DFT results

| compound | space group | theory | result |
|---|---|---|---|
| MgZr5In6 | C2/m | DFT-r2SCAN | 11 component of the elastic stiffness tensor in Voigt notation 184 GPa; 12 component of the elastic stiffness tensor in Voigt notation 56.7 GPa; 13 component of the elastic stiffness tensor in Voigt notation 39.8 GPa; 22 component of the elastic stiffness tensor in Voigt notation 158 GPa; 23 component of the elastic stiffness tensor in Voigt notation 62.1 GPa; 33 component of the elastic stiffness tensor in Voigt notation 175 GPa |
| Sn3Se3S | P21/m | r2SCAN+rVV10 | 44 component of the elastic stiffness tensor in Voigt notation 20.7 GPa; 55 component of the elastic stiffness tensor in Voigt notation 13.1 GPa; 66 component of the elastic stiffness tensor in Voigt notation 29.7 GPa; 15 component of the elastic stiffness tensor in Voigt notation -6.0 GPa; 25 component of the elastic stiffness tensor in Voigt notation -4.8 GPa; 35 component of the elastic stiffness tensor in Voigt notation -0.6 GPa |
| Mg2NiIrO6 | P21/c | r2SCAN+U | 11 component of the elastic stiffness tensor in Voigt notation 247 GPa; 12 component of the elastic stiffness tensor in Voigt notation 113 GPa; 13 component of the elastic stiffness tensor in Voigt notation 103 GPa; 22 component of the elastic stiffness tensor in Voigt notation 339 GPa; 23 component of the elastic stiffness tensor in Voigt notation 117 GPa; 33 component of the elastic stiffness tensor in Voigt notation 233 GPa |
| LaPt3B | P4mm | DFT-r2SCAN | 11 component of the elastic stiffness tensor in Voigt notation 248 GPa; 12 component of the elastic stiffness tensor in Voigt notation 152 GPa; 13 component of the elastic stiffness tensor in Voigt notation 133 GPa; 33 component of the elastic stiffness tensor in Voigt notation 253 GPa; 44 component of the elastic stiffness tensor in Voigt notation 56.8 GPa; 66 component of the elastic stiffness tensor in Voigt notation 103 GPa |
| Sc2ON | R-3m | DFT-r2SCAN | 11 component of the elastic stiffness tensor in Voigt notation 398 GPa; 12 component of the elastic stiffness tensor in Voigt notation 100 GPa; 13 component of the elastic stiffness tensor in Voigt notation 107 GPa; 33 component of the elastic stiffness tensor in Voigt notation 368 GPa; 44 component of the elastic stiffness tensor in Voigt notation 145 GPa; 14 component of the elastic stiffness tensor in Voigt notation 7.2 GPa |
| monoclinic arsenic triselenide | P21/c | r2SCAN+rVV10 | 11 component of the elastic stiffness tensor in Voigt notation 26.8 GPa; 12 component of the elastic stiffness tensor in Voigt notation 4.0 GPa; 13 component of the elastic stiffness tensor in Voigt notation 21.8 GPa; 22 component of the elastic stiffness tensor in Voigt notation 31.0 GPa; 23 component of the elastic stiffness tensor in Voigt notation 11.1 GPa; 33 component of the elastic stiffness tensor in Voigt notation 90.8 GPa |
| ZrTi2NiPd3As4 | Pm | DFT-r2SCAN | 46 component of the elastic stiffness tensor in Voigt notation -1.6 GPa |
| WFePt4 | P4/mmm | DFT-r2SCAN | 11 component of the elastic stiffness tensor in Voigt notation 442 GPa; 12 component of the elastic stiffness tensor in Voigt notation 116 GPa; 13 component of the elastic stiffness tensor in Voigt notation 203 GPa; 33 component of the elastic stiffness tensor in Voigt notation 362 GPa; 44 component of the elastic stiffness tensor in Voigt notation 102 GPa; 66 component of the elastic stiffness tensor in Voigt notation 69.4 GPa |
| gallium(III) telluride | Cc | r2SCAN+rVV10 | 46 component of the elastic stiffness tensor in Voigt notation -6.7 GPa |
| C7H8BrCuNO | P-1 | r2SCAN+rVV10 | 11 component of the elastic stiffness tensor in Voigt notation 16.9 GPa; 12 component of the elastic stiffness tensor in Voigt notation 7.0 GPa; 13 component of the elastic stiffness tensor in Voigt notation 8.4 GPa; 22 component of the elastic stiffness tensor in Voigt notation 33.9 GPa; 23 component of the elastic stiffness tensor in Voigt notation 9.4 GPa; 33 component of the elastic stiffness tensor in Voigt notation 37.8 GPa |
| double perovskite La2CuIrO6 | P-1 | DFT-r2SCAN | 24 component of the elastic stiffness tensor in Voigt notation -0.7 GPa; 25 component of the elastic stiffness tensor in Voigt notation 4.3 GPa; 26 component of the elastic stiffness tensor in Voigt notation 4.2 GPa; 34 component of the elastic stiffness tensor in Voigt notation 0.8 GPa; 35 component of the elastic stiffness tensor in Voigt notation 8.2 GPa; 36 component of the elastic stiffness tensor in Voigt notation 7.4 GPa |
| Y6Zn5Ge | Cmmm | DFT-r2SCAN | 44 component of the elastic stiffness tensor in Voigt notation 46.6 GPa; 55 component of the elastic stiffness tensor in Voigt notation 53.9 GPa; 66 component of the elastic stiffness tensor in Voigt notation 28.7 GPa |
| Ba7In2Se6F8 | C2/m | DFT-r2SCAN | 11 component of the elastic stiffness tensor in Voigt notation 72.1 GPa; 12 component of the elastic stiffness tensor in Voigt notation 29.5 GPa; 13 component of the elastic stiffness tensor in Voigt notation 24.0 GPa; 22 component of the elastic stiffness tensor in Voigt notation 89.1 GPa; 23 component of the elastic stiffness tensor in Voigt notation 26.9 GPa; 33 component of the elastic stiffness tensor in Voigt notation 62.1 GPa |
| Zr3SiO | Cmcm | DFT-r2SCAN | 44 component of the elastic stiffness tensor in Voigt notation 85.3 GPa; 55 component of the elastic stiffness tensor in Voigt notation 115 GPa; 66 component of the elastic stiffness tensor in Voigt notation 123 GPa |
| C7H8KNO3 | P21/c | r2SCAN+rVV10 | 11 component of the elastic stiffness tensor in Voigt notation 36.2 GPa; 12 component of the elastic stiffness tensor in Voigt notation 7.6 GPa; 13 component of the elastic stiffness tensor in Voigt notation 8.8 GPa; 22 component of the elastic stiffness tensor in Voigt notation 25.8 GPa; 23 component of the elastic stiffness tensor in Voigt notation 15.7 GPa; 33 component of the elastic stiffness tensor in Voigt notation 22.2 GPa |
| PtPS4 | P-1 | r2SCAN+rVV10 | 44 component of the elastic stiffness tensor in Voigt notation 11.0 GPa; 55 component of the elastic stiffness tensor in Voigt notation 17.4 GPa; 66 component of the elastic stiffness tensor in Voigt notation 13.8 GPa; 14 component of the elastic stiffness tensor in Voigt notation 9.7 GPa; 15 component of the elastic stiffness tensor in Voigt notation -10.2 GPa; 16 component of the elastic stiffness tensor in Voigt notation -7.2 GPa |
| Mn2F7 | P-1 | r2SCAN+U+rVV10 | 45 component of the elastic stiffness tensor in Voigt notation 2.3 GPa; 46 component of the elastic stiffness tensor in Voigt notation -0.9 GPa; 56 component of the elastic stiffness tensor in Voigt notation -0.4 GPa |
| C10H12Cl2CuN4O2 | P-1 | r2SCAN+rVV10 | 44 component of the elastic stiffness tensor in Voigt notation 15.6 GPa; 55 component of the elastic stiffness tensor in Voigt notation 5.6 GPa; 66 component of the elastic stiffness tensor in Voigt notation 6.9 GPa; 14 component of the elastic stiffness tensor in Voigt notation 3.1 GPa; 15 component of the elastic stiffness tensor in Voigt notation 0.0 GPa; 16 component of the elastic stiffness tensor in Voigt notation 0.2 GPa |
| YSiO | R-3m | DFT-r2SCAN | 11 component of the elastic stiffness tensor in Voigt notation 216 GPa; 12 component of the elastic stiffness tensor in Voigt notation 83.1 GPa; 13 component of the elastic stiffness tensor in Voigt notation 57.0 GPa; 33 component of the elastic stiffness tensor in Voigt notation 197 GPa; 44 component of the elastic stiffness tensor in Voigt notation 73.0 GPa; 14 component of the elastic stiffness tensor in Voigt notation 10.2 GPa |
| C15b YbCu4In | - | DFT-r2SCAN | 11 component of the elastic stiffness tensor in Voigt notation 160 GPa; 12 component of the elastic stiffness tensor in Voigt notation 82.0 GPa; 44 component of the elastic stiffness tensor in Voigt notation 59.1 GPa |
| CdC2O4·3H2O | P-1 | r2SCAN+rVV10 | 45 component of the elastic stiffness tensor in Voigt notation -2.1 GPa; 46 component of the elastic stiffness tensor in Voigt notation 1.5 GPa; 56 component of the elastic stiffness tensor in Voigt notation -7.2 GPa |
| FeRh4ZnAl2 | P4/mmm | DFT-r2SCAN | 11 component of the elastic stiffness tensor in Voigt notation 366 GPa; 12 component of the elastic stiffness tensor in Voigt notation 124 GPa; 13 component of the elastic stiffness tensor in Voigt notation 149 GPa; 33 component of the elastic stiffness tensor in Voigt notation 338 GPa; 44 component of the elastic stiffness tensor in Voigt notation 123 GPa; 66 component of the elastic stiffness tensor in Voigt notation 93.8 GPa |
| MnCo4Ga3 | R-3m | DFT-r2SCAN | 11 component of the elastic stiffness tensor in Voigt notation 306 GPa; 12 component of the elastic stiffness tensor in Voigt notation 103 GPa; 13 component of the elastic stiffness tensor in Voigt notation 84.3 GPa; 33 component of the elastic stiffness tensor in Voigt notation 357 GPa; 44 component of the elastic stiffness tensor in Voigt notation 66.6 GPa; 14 component of the elastic stiffness tensor in Voigt notation -44.2 GPa |
| MgAl2Se4 | I-4 | r2SCAN+rVV10 | 11 component of the elastic stiffness tensor in Voigt notation 58.1 GPa; 12 component of the elastic stiffness tensor in Voigt notation 26.0 GPa; 13 component of the elastic stiffness tensor in Voigt notation 35.0 GPa; 33 component of the elastic stiffness tensor in Voigt notation 56.8 GPa; 44 component of the elastic stiffness tensor in Voigt notation 33.5 GPa; 66 component of the elastic stiffness tensor in Voigt notation 27.2 GPa |
| Zr4MnN2 | Cmcm | DFT-r2SCAN | 11 component of the elastic stiffness tensor in Voigt notation 293 GPa; 12 component of the elastic stiffness tensor in Voigt notation 94.4 GPa; 13 component of the elastic stiffness tensor in Voigt notation 74.4 GPa; 22 component of the elastic stiffness tensor in Voigt notation 267 GPa; 23 component of the elastic stiffness tensor in Voigt notation 81.8 GPa; 33 component of the elastic stiffness tensor in Voigt notation 276 GPa |
| C10H10K2O8S2 | P21/c | r2SCAN+rVV10 | 46 component of the elastic stiffness tensor in Voigt notation 3.3 GPa |
| Fe2WO6 | Pnnm | r2SCAN+U | 44 component of the elastic stiffness tensor in Voigt notation 85.8 GPa; 55 component of the elastic stiffness tensor in Voigt notation 65.4 GPa; 66 component of the elastic stiffness tensor in Voigt notation 62.2 GPa |
| LaMg2 | P63/mmc | DFT-r2SCAN | 11 component of the elastic stiffness tensor in Voigt notation 58.8 GPa; 12 component of the elastic stiffness tensor in Voigt notation 30.4 GPa; 13 component of the elastic stiffness tensor in Voigt notation 21.4 GPa; 33 component of the elastic stiffness tensor in Voigt notation 64.0 GPa; 44 component of the elastic stiffness tensor in Voigt notation 18.6 GPa |
| Ti5MoN6 | C2/m | DFT-r2SCAN | 11 component of the elastic stiffness tensor in Voigt notation 538 GPa; 12 component of the elastic stiffness tensor in Voigt notation 187 GPa; 13 component of the elastic stiffness tensor in Voigt notation 201 GPa; 22 component of the elastic stiffness tensor in Voigt notation 517 GPa; 23 component of the elastic stiffness tensor in Voigt notation 211 GPa; 33 component of the elastic stiffness tensor in Voigt notation 509 GPa |
| BaAlSi5O2N7 | P1 | DFT-r2SCAN | 24 component of the elastic stiffness tensor in Voigt notation 21.3 GPa; 25 component of the elastic stiffness tensor in Voigt notation 1.0 GPa; 26 component of the elastic stiffness tensor in Voigt notation -3.3 GPa; 34 component of the elastic stiffness tensor in Voigt notation 25.7 GPa; 35 component of the elastic stiffness tensor in Voigt notation -5.9 GPa; 36 component of the elastic stiffness tensor in Voigt notation -3.9 GPa |
| La4Mn5Si4O22 | C2/m | r2SCAN+U | 44 component of the elastic stiffness tensor in Voigt notation 43.6 GPa; 55 component of the elastic stiffness tensor in Voigt notation 54.6 GPa; 66 component of the elastic stiffness tensor in Voigt notation 67.1 GPa; 15 component of the elastic stiffness tensor in Voigt notation 3.8 GPa; 25 component of the elastic stiffness tensor in Voigt notation 2.6 GPa; 35 component of the elastic stiffness tensor in Voigt notation 3.7 GPa |
| RbCr3S5 | C2/m | DFT-r2SCAN | 44 component of the elastic stiffness tensor in Voigt notation 49.6 GPa; 55 component of the elastic stiffness tensor in Voigt notation 39.1 GPa; 66 component of the elastic stiffness tensor in Voigt notation 33.5 GPa; 15 component of the elastic stiffness tensor in Voigt notation 0.0 GPa; 25 component of the elastic stiffness tensor in Voigt notation 3.6 GPa; 35 component of the elastic stiffness tensor in Voigt notation 0.1 GPa |